First-principles data

Sc3InGa2N6 (space group P3m1) by PET-OMat-S+D3(BJ) (machine-learned potential) -> V/N 11 A^3/atom
rock-salt CaS, +2% uniaxial strain along [001], other dimensions held by B3LYP -> calculated energy gap 4.0 eV; vs measured: unstrained CaS (NaCl type, Fm-3m): band gap 4.43 eV (single crystal, 2 K, indirect, X conduction band to Gamma valence band)
cubic perovskite KPbBr3 (space group Pm-3m) by BLYP -> harmonic average of the effective mass of holes over crystal directions 0.166 m₀
bismuth ruthenium aluminum oxide Bi2RuAlO6 (space group #225), at 6 GPa by DFT (PBEsol) -> lattice constant a 7.619 Å, density 9.640 g cm⁻³, average nearest-neighbor distance 2.036 Å, shortest O nearest-neighbour distance 1.860 Å, longest O–X distance (X = first-shell neighbor) 1.949 Å, volumetric strain -2.736 %